Computed values

spinel GeCu2O4 in #141, substitutional Nb on the Cu site (NbCu), 1 in 8
functional: SOGGA
remark: doubtful
net spin moment of the cell: 0.372 μB
largest spin moment on one atom: 0.554 μB

Ba2WO5 in #62, substitutional Pd on the W site (PdW), 1 in 4
functional: PBEsol
net spin moment of the cell: 2 μB
largest spin moment on one atom: 0.495 μB

wolframite-type zinc tungstate, substitutional Ge on the W site (GeW), 1 in 4
functional: PBEsol+SOC
net spin moment of the cell: 1.999 μB
largest spin moment on one atom: 0.537 μB
largest orbital moment on one atom, in size: 0.006 μB

La4Y2O9 in #1, substitutional N on the O site (NO) (site 8 of 9), 1 in 18
functional: mTASK
net spin moment of the cell: 1 μB
largest spin moment on one atom: 0.602 μB